[PBEsol] La2YMg in Pmmm, No. 47: bulk modulus = 33 GPa
[PBEsol] Ba2SnO4 (barium orthostannate) in Pbam, No. 55: bulk modulus = 99 GPa